Calculated properties

[transition-state theory on r2SCAN+rVV10] amorphous InGaZnO4 with 6.9×10¹⁴ OH/cm², reaction [C4H9S]* + MoO2Cl2 → Cl* + [C4H9S]MoO2Cl at a full inhibitor layer of butanethiol (bound by BuSH + OH* → C4H9S* + H2O; 5.2 per nm²), less one molecule per cell,, 1.16 nm² cell, gas at 10 Pa (remark: not checked against measurements; an unconfirmed saddle; one patch of a glass that a learned potential made; the slab has a lower form; with estimated vibrations): Arrhenius activation energy of the reaction from the adsorbed state at 400 °C = 0.26 eV, log10 of the prefactor of the reaction from the adsorbed state in s⁻¹ at 400 °C = 13.2, log10(k/s⁻¹) from the adsorbed state at 400 °C = 11.3, log kb (base 10, backward reaction, s⁻¹) at 400 °C = 10.9, log10 of the fraction of impinging molecules that react at 400 °C = -1.4